With DFT-r2SCAN, we obtain for Sn5Ag3P6 (space group I-43m, cubic) an average Bader charge of Ag of 0.13 e, an average Bader charge of Sn of 0.85 e and an average Bader charge of P of -0.78 e.
With DFT-r2SCAN, we obtain for CuCaSrSi3 (space group Fmmm, orthorhombic) an average Bader charge of Sr of 1.36 e, an average Bader charge of Ca of 1.42 e, an average Bader charge of Cu of -0.57 e and an average Bader charge of Si of -0.74 e.